At the LAK level, Mo6AlPt in Pm-3 (1 + 1 superlattice) (remark: doubtful: it includes the strain energy of another functional's geometry) shows a ΔEf of -0.17 eV/atom.